Computed values

## [BiCl5(H2O)]²⁻(aq), octahedral, spin multiplicity 1
B3LYP-D4/C-PCM with 12 explicit outer waters results
remark: a species may have a lower form
mean Bi–Cl bond distance: 2.763 Å
average Bi–O distance to the coordinated water molecules: 2.515 Å
number of H-bonds donated to outer-shell waters: 2
number of solute–outer water hydrogen bonds with the solute as acceptor: 10